Calculated properties

* orthorhombic ordered Cs2PbCl2I0.5Br1.5 (space group Amm2, No. 38): WC (remark: doubtful: it includes the strain energy of another functional's geometry) E_mix (ref. Cs2PbCl2Br2 and Cs2PbCl2I2, both I4/mmm) 1.608 meV/atom